Simulation summary

SrVTeO6 in P312 / r2SCAN / hole mass (in the ab plane): 4.8 m_e / hole mass (along c): 25 m_e
Ba2Pd5Zn12 in R-3m / r2SCAN / field gradient Vzz (Ba): 6.81 ×10²¹ V/m² / field gradient's asymmetry (Ba): 0.00 / quadrupole coupling size (Ba): 38.9 MHz / highest NQR line (Ba): 19.4 MHz
NiMgP₂O₇ in P2₁/c, #14 / r2SCAN+U / volume: 10.8 Å³ per atom
SnCu₂Hf₂ in Cmmm, #65 / r2SCAN / interband ε2 (3 eV): 14 / interband ε2 (5 eV): 9.2
C₆H₈BrNO in P2₁/c, #14 / r2SCAN+rVV10 / electron mass (along b): 1.5 m_e / electron mass (along a): 2.1 m_e / electron mass (normal to the ab plane): 18 m_e
GaSiO3 in P-31m / r2SCAN / bulk over shear modulus: 1.99 / longitudinal sound speed: 7.90 km/s / transverse sound speed: 4.33 km/s / mean sound speed: 4.83 km/s / Debye temperature: 639 K / minimum lattice thermal conductivity: 1.8 W/(m K)
Sc₅Ge₂Sb₂ in Cmce, #64 / r2SCAN / elastic constant (C44): 36.4 GPa / elastic constant (C55): 54.0 GPa / elastic constant (C66): 30.7 GPa
ZnSc₃C in Imma, #74 / r2SCAN / electrons per atom (filled shells, Sc 3d): 1.9 / band centre from the Fermi level (filled shells, Sc 3d): -1.54 eV / electrons per atom (filled shells, Zn 3d): 9.9 / band centre from the Fermi level (filled shells, Zn 3d): -6.78 eV / electrons per atom (filled shells, C 2p): 3.6 / band centre from the Fermi level (filled shells, C 2p): -2.28 eV
Y3Fe2Co6Ni in R-3m / r2SCAN / net moment: 1.09 μB per atom
HSO3F in P212121 / r2SCAN+rVV10 / gap slope with pressure: 96.8 meV/GPa / calculated gap slope with log volume: -1.21 eV / calculated least direct gap slope with log volume: -1.21 eV / hydrostatic bulk modulus: 12.6 GPa
Sn₅GaIn₄ in Cmmm, #65 / r2SCAN / width of hyperbolic range: 0.00 eV / mean interband ε2 from 800 to 2500 nm: 61
MnLaKTe₃ in Cmcm, #63 / r2SCAN+rVV10 / nearest neighbours (Mn–Te): 2.70 Å / nearest neighbours (La–Te): 3.21 Å / nearest neighbours (K–Te): 3.55 Å
Zn₈PdMg₃ in R3m, #160 / r2SCAN / elastic constant (C11): 160 GPa / elastic constant (C12): 57.2 GPa / elastic constant (C13): 49.4 GPa / elastic constant (C33): 166 GPa / elastic constant (C44): 49.1 GPa / elastic constant (C14): -9.2 GPa
C₁₁H₁₂N₂O₄S in P1̄, #2 / r2SCAN + spin-orbit coupling / valence spin splitting: 0.00 meV / valence spin splitting coefficient α: 0.00 eV Å / conduction spin splitting: 0.00 meV / conduction spin splitting coefficient α: 0.00 eV Å
BaSeF₆ in R3̄m, #166 / r2SCAN / mean electron mass: 1.80 electron masses
Pt5Zn2Al in Pbam / r2SCAN / mean Bader charge (Pt): -0.74 e / mean Bader charge (Zn): 0.75 e / mean Bader charge (Al): 2.21 e
CsCdInCl6 in P312 / r2SCAN+rVV10 / distance to the next valence band: 0.00 eV
Y₂Br₃ in C2/m, #12 / r2SCAN+rVV10 / nearest neighbours (Y–Br): 2.85 Å
VPt6Al in P4/mmm / r2SCAN / states at the Fermi level: 0.61 per eV per atom
C₅H₃AgO₃ in P2₁/c, #14 / r2SCAN+rVV10 / electron mass within layers: 2.5 m_e / electron density of states mass: 4.8 m_e / effective density of conduction states at 300 K: 2.6e+20 per cm³ / distance to the next conduction band: 0.00 eV / hole mass: 2.7 m_e / hole mass within layers: 1.8 m_e
AlAgCaF₆ in P3̄1c, #163 / r2SCAN / mean electron mass: 0.63 electron masses
MoCs₃F₈ in Cmc2₁, #36 / r2SCAN+U / site moments (Mo): 0.57 μB
MnRbP₂O₇ in P2₁/c, #14 / r2SCAN+U / largest spin moment within a sphere: 3.38 μB / best other order less best altermagnet: -7.3 meV per magnetic atom
GaIn₅Ca in P4/mmm, #123 / r2SCAN / absorption of a small sphere in water (400 to 700 nm): 10 μm²/μm³ / absorption of a small sphere in water (700 to 1350 nm): 2.4 μm²/μm³